PBEsol predicts that the band of the bend of OH bonded to Si (mixed with the Si-O stretch of OH bonded to Si; 6 modes per cell) at the reacting site after the step O-H* + MoOCl4 → O-MoOCl3* + HCl on (101)-oriented alpha-cristobalite SiO2 with 4.9 Q3 Si-OH surface sites per nm² (lateral cell size 1.6 nm²) (remark: not checked against measurements; the product may have lower forms) has an I_IR per cell (E ⊥ surface) of 140 km/mol.
r2SCAN predicts that an O atom (bonded to 2 In, 1 Ga and 1 Zn; 2.59 Å from the defect) at an O vacancy holding one H (charge +1; as H on metal; the missing O was bonded to 2 In and 2 Zn; nearest metals Zn at 1.8 Å, Zn at 1.8 Å, In at 2.6 Å, In at 2.7 Å and Ga at 2.8 Å) in amorphous InGaZnO4 cooled from the melt at 270 K/ps (remark: not checked against measurements; a learned potential made the glass; without the cell's charged background, about 0.2 eV higher per unit of positive charge; with the core hole its sign may differ) has an initial-state O 1s core-level shift (CLS) from the mean O binding energy in the defect-free film of -0.03 eV and a ΔE_B(O 1s, initial state) with respect to the same site in the defect-free cell of 0.24 eV.
r2SCAN+rVV10 gives a free-standing (011) film of 12 cation layers cut from polar orthorhombic (Pca21) Hf0.5Zr0.5O2 (polar axis c, Hf and Zr in alternate planes, with 1 × (F⁻ added on the positive face and O replaced by F on the negative face) per 37 Å² cell) (remark: not checked against measurements) a mean bond length of F bound to 1 cation (at the polarization's positive face) of 1.91 Å, a mean Bader charge of F bound to 1 cation (at the polarization's positive face) of -0.69 e, a mean cation–O bond length for 2-coordinate O on the positively polarized surface of 1.98 Å, an average Bader charge of 2-fold coordinated O on the positive polar surface of -1.25 e, a mean cation–O bond length for 3-coordinate O on the positively polarized surface of 2.10 Å and an average Bader charge of 3-fold coordinated O on the positive polar surface of -1.29 e.
r2SCAN+rVV10 gives polar orthorhombic (Pca21) HfO2 with Y on 12.5% of the cation sites and F on 6.25% of the anion sites (σ = 0, one Hf28Y4O60F4 SQS supercell, coherent polarization reversal with polar/spacer layer exchange) (remark: this method missed its lab check; another path to the same state is lower; real films switch at far lower fields) an ideal coercive field from the steepest point of the switching energy profile, forward of 20.5 MV/cm and an intrinsic coercive field for backward switching, from the steepest slope of the energy path of 9.5 MV/cm.
transition-state theory on r2SCAN+rVV10 predicts that the reaction Si-N + HCl → Si-Cl + H-N of one molecule with one Si-N bond in amorphous SiOCN with 11% H (modelled as Si40O40N18C10H14) (at one 1.72 Å bond picked as typical, with the attacked Si bonded to 2 O and 2 N, and the leaving N to 3 Si at angles of 122° and 127° to the bond) (remark: not checked against measurements; the glass is a bond-switching model; the attacked bond doesn't fully break; no tunnelling or back reaction) has a common logarithm of the preexponential factor A in s⁻¹ (T = 25 °C, zero-point contribution included) of 13.6, a decadic logarithm of the rate coefficient in s⁻¹ for a molecule in the site neighbouring the bond at 400 °C of 6.4, a log10 per-bond rate (s⁻¹, equilibrated with 1 bar of gas, 400 °C) of -5.5, a common logarithm of the preexponential factor A in s⁻¹ (T = 400 °C, zero-point contribution included) of 13.2, a decadic logarithm of the rate coefficient in s⁻¹ for a molecule in the site neighbouring the bond at 900 °C of 9.1 and a log10 per-bond rate (s⁻¹, equilibrated with 1 bar of gas, 900 °C) of -0.8.
CCSD(T)//ωB97X-D3(BJ) predicts that the gas-phase dissociative ionization e⁻ + AlMe2(O2CH) → AlMe2⁺ + O2CH + 2 e⁻ (remark: not checked against measurements) has a thermodynamic threshold (T = 0 K) of 12.35 eV.
r2SCAN predicts that O interstitial in a TiN(001)/amorphous ZrO2/TiN(001) stack (1.9 Å from the outermost atomic plane of the electrode at interface 1, 8.6×10¹³ cm⁻²) (remark: one site in one model; includes another atom's leaving its site; includes a wider rearrangement of the stack; not checked against measurements) has a defect formation energy at the electrode Fermi level, referenced to O2 molecules of -6.18 eV.
rev-vdW-DF2 predicts that dissociation of adsorbed BHOC(CH3)(CHC(CH3)(O)) into acac* and BH* on Rh(111) (acac: acetylacetonate) (remark: this method missed its lab check) has an E_a from the adsorbed reactant of 1.24 eV.
harmonic transition-state theory on optB88-vdW//rev-vdW-DF2 predicts that Ti(NH2)(HF)F3* → Ti(NH2)F3* + HF* on N/Ti-terminated TiN(100) (remark: the same calculation in rev-vdW-DF2 missed its lab check on barriers; freeing the products takes more than this barrier; a reactant or product has no intact minimum) has a log10(k_f/s⁻¹) at 200 °C of 10.8, a log10(k_f/s⁻¹) at 300 °C of 11.2 and a log10(k_f/s⁻¹) at 400 °C of 11.4.
r2SCAN ΔSCF gives Sc_Ga in β-Ga2O3 (charge 0, on the Ga site with 6 O at 1.94 to 2.07 Å, atom: Ga with 6 O at 1.95 to 2.07 Å, 4.6 Å from the defect) (remark: such values missed their lab check, which had only other elements) a Ga 2p XPS chemical shift vs. the equivalent site in the defect-free crystal of 0.03 eV, a Ga 2p BE shift referenced to the mean over Ga sites in the pristine host of -0.01 eV, an initial-state contribution to the Ga 2p core-level shift relative to the same site in the perfect crystal of 0.04 eV and a final-state contribution to the Ga 2p core-level shift relative to the same site in the perfect crystal of -0.01 eV.
transition-state theory on ωB97M-V//r2SCAN+rVV10 predicts that the etch step (*Ge)2(*GeH)GeH + H2O(g) → (*Ge)(*GeH)GeH(OH) + *GeH (H2O breaking the Ge-Ge back bond) on Ge(100)-(2×1), with one H on each dimer atom (1.28 nm² cell) (remark: r2SCAN+rVV10 missed its lab check on barriers) has a lg(r/s⁻¹) per free surface site at 25 °C, starting from the gas at a pressure of 1 Torr of -23.6, a lg(r/s⁻¹) per free surface site at 250 °C, starting from the gas at a pressure of 1 Torr of -12.5, a lg(r/s⁻¹) per free surface site at 600 °C, starting from the gas at a pressure of 1 Torr of -6.4, a log10 of the surface reaction rate constant in s⁻¹ at 25 °C, from the adsorbed state of -18.3 and a log10 of the surface reaction rate constant in s⁻¹ at 250 °C, from the adsorbed state of -5.7.
LAK gives ZrIrSn (space group P-62c) (r2SCAN-optimized geometry) a specific Sharvin conductance, (0001) plane of 0.304 ×10¹⁵ S/m², a specific Sharvin conductance, (10-10) plane of 0.127 ×10¹⁵ S/m², a specific Sharvin conductance, (11-20) plane of 0.128 ×10¹⁵ S/m² and a specific Sharvin conductance, (10-11) plane of 0.211 ×10¹⁵ S/m².
r2SCAN-D4/SMD//B3LYP-D4 gives Si–N bond cleavage in Si(NH2)2F-NHSiH3 (silicon nitride cluster model) via acid hydrolysis with aqueous H3O⁺ (3 additional explicit water molecules, 1 M etchant, associative mechanism) (remark: this method missed its lab check) a G(TS4) − G(separated reactants) for Si–O bond formation at 25 °C of -42.0 kJ mol⁻¹, a Gibbs free energy change from the separated reactants to the fourth intermediate (an adduct) at 25 °C of -57.2 kJ mol⁻¹, a free energy of TS5 (3 H transfers) relative to isolated reactants at 25 °C of -46.0 kJ mol⁻¹, a Gibbs free energy of the fifth intermediate (adduct) relative to the separated reactants at 25 °C of -97.0 kJ mol⁻¹, a Gibbs free energy of TS6 (Si-N bond cleavage) relative to the separated reactants at 25 °C of -72.6 kJ mol⁻¹ and a Gibbs free energy change from the separated reactants to the product complex at 25 °C of -108.0 kJ mol⁻¹.
PBE0-D3(BJ)//ωB97X-D3(BJ) predicts that the gas-phase dissociative ionization e⁻ + GaCl2(PH3) → GaCl2⁺ + PH3 + 2 e⁻ (remark: not checked against measurements) has a thermodynamic threshold (T = 0 K) of 8.69 eV.
HSE06 at r2SCAN's lattice gives B on Si's site next to interstitial Na in diamond cubic Si (space group Fd-3m) (charge 0, C3v symmetry) a shortest B–Si bond length at the defect (64-site supercell, single k-point) of 2.069 Å and a Na–B bond length at the defect (64-site supercell, single k-point) of 2.354 Å.
harmonic transition-state theory on r2SCAN+rVV10//rev-vdW-DF2 predicts that the reaction Ru(chd)(CO)3* → Ru(CO)3* + chd* on Ru(0001) precovered with 5.0 O per nm² (1.59 nm² cell, chd: 1,3-cyclohexadiene) (remark: the same calculation in rev-vdW-DF2 missed its lab check on clean surfaces' barriers; the path may rise further; only an estimate, as no saddle converged; may be too fast, as any rise to the separated fragments isn't counted) has a log10(k_f/s⁻¹) at 200 °C of -18.8, a log10(k_f/s⁻¹) at 300 °C of -12.9 and a log10(k_f/s⁻¹) at 400 °C of -8.7.
PBE0-D3(BJ) gives the gas-phase reaction BiH2(iBu) → BiH3 + Me2C=CH2 (remark: not checked against measurements; a lower saddle may have been missed) an enthalpy of activation at 298 K (one step) of 205.0 kJ mol⁻¹ and a one-step activation entropy at 298 K and 1 bar of 1 J/(mol K).
HSE06 predicts that Ca2Ni3Ge2 (space group Pmma) (r²SCAN geometry, b < c < a setting) has a specific Sharvin conductance, (001) plane of 0.127 ×10¹⁵ S/m², a specific Sharvin conductance, (100) plane of 0.365 ×10¹⁵ S/m², a specific Sharvin conductance, (010) plane of 0.478 ×10¹⁵ S/m², a specific Sharvin conductance, (110) plane of 0.469 ×10¹⁵ S/m², a specific Sharvin conductance, (101) plane of 0.270 ×10¹⁵ S/m² and a specific Sharvin conductance, (011) plane of 0.424 ×10¹⁵ S/m².
HSE06 gives wurtzite AlN co-doped with Mg (33.3% of cation sites) and V (16.7% of cation sites) (fully relaxed, single Al24Mg16V8N48 SQS) (remark: this method missed its lab check) a calculated E_g (counting any defect levels) of 1.70 eV.
r2SCAN gives polar orthorhombic (Pca21) HfO2 with La on 6.25% of the cation sites and compensating vacancies on 1.56% of the O sites ((001) film at +2% biaxial strain, one quasi-random Hf30La2O63 cell) (remark: not checked against measurements) a lattice constant a of 5.387 Å, a lattice constant b of 5.158 Å and a unit-cell parameter c of 5.054 Å.
r2SCAN predicts that a regular C-C bond with added O near the interface of SiO2 on the polar faces of 4H-SiC (model 4) (4H-SiC(0001) Si-face/SiO2, interface no. 1, 1.1 Å on the semiconductor side) (remark: one site in one model; the defect moves or rebonds away from this site; the passivant doesn't stay bonded at the defect; includes a wider rearrangement of the stack; not checked against measurements) has an E_bind of O (isolated-atom reference, positive = stable against loss of the atom), same charge +2 with and without the atom of 6.06 eV and an E_bind of O (isolated-atom reference, positive = stable against loss of the atom), same charge +1 with and without the atom of 6.12 eV.
RPBE gives a (31-43) twin boundary in hcp osmium (remark: the same calculation in r2SCAN missed its lab check) a γ_GB of 2.428 J m-2.
PBE0-D3(BJ)//ωB97X-D3(BJ) predicts that the gas-phase dissociative ionization e⁻ + PhCF3 → C7H5F2⁺ (SMILES F[C](F)c1ccccc1) + F + 2 e⁻ (parent molecule: trifluoromethylbenzene) has a thermodynamic threshold (T = 0 K) of 11.80 eV.
HSE06 predicts that a single oxygen vacancy flanked by 2 N that substitute for 2 O, near the interface of amorphous Al2O3 on amorphous InGaZnO4 (distance from interface 1 into the amorphous Al2O3: 5.1 Å) (remark: one site in one model) has a total spin magnetization in charge state +4 of 2 μ_B and a peak single-atom spin from Hirshfeld population analysis, on N, in the +4 charge state of 1.09 μ_B.